Formula, Space group, Theory, Result
TaV4Mo5, "P4/mmm, tetragonal", r2SCAN, volume per atom 14.8 Å^3/atom
ZrMnZn3Cu, R3m, PBEsol, formation enthalpy -0.14 eV atom⁻¹